First-principles data

With HSE06+D3(BJ), we obtain for cobalt substituting for sulfur (site 1 of 3) in monoclinic HfS3 (hafnium trisulfide) [P21/m] (1 out of 24) a calculated widest band gap in the vicinity of the Fermi level of 1.192 eV, a calculated HOMO-LUMO gap of 1.192 eV, a net spin magnetic moment per cell of 1 Bohr magnetons and a largest local magnetic moment (spin contribution) of 1.711 Bohr magnetons. Measurements on undoped HfS3 (ZrSe3 type, P21/m) find an optical gap of 2.8 eV (optical absorption).

Calculations on a neutral xenon interstitial in trigonal Ba1 F6 Mn1 Zn1 [P312] (27-site supercell) with HSE06 yield a calculated widest band gap in the vicinity of the Fermi level of 4.887 eV, a calculated HOMO-LUMO gap of 4.887 eV, a net spin magnetic moment per cell of 15 Bohr magnetons and a largest local magnetic moment (spin contribution) of 4.629 Bohr magnetons.

With vdW-DF-cx, we obtain for copper substituting for cadmium (site 2 of 2) in trigonal Cd1 Hg1 Mg1 Te3 [P3m1] (doped with 16.7% copper) (remark: doubtful) a calculated widest band gap in the vicinity of the Fermi level of 0.395 eV.

Calculations on sulfur substituting for phosphorus (6-fold site) in rhombohedral K1 P3 Zn4 [R-3m] (1 out of 12) with HSE06 yield a calculated widest band gap in the vicinity of the Fermi level of 0.686 eV and a calculated HOMO-LUMO gap of 0.000 eV.